We ran revPBE on MoFe2Al (Fm-3m) (remark: not the ground state) and found that its electronic DOS in a window of about ±0.2 eV centered on the Fermi energy is 0.918 states/eV per atom, its Fermi-surface average of vF is 1.757 10⁵ m/s, its electron spin polarization in an energy window around EF is 85.18 %, its shear modulus (VRH average) is 68.24 GPa, its aggregate Young's modulus Y (VRH) is 185.2 GPa and its elastic constant C11 is 256.1 GPa.

We ran DFT (r2SCAN) on Ba2ZrPbO6 (I4/m) (+1.6% biaxial strain in the (001) plane, other dimensions held) (remark: doubtful) and found that its harmonic average of the effective mass of holes over crystal directions is 1.480 mₑ.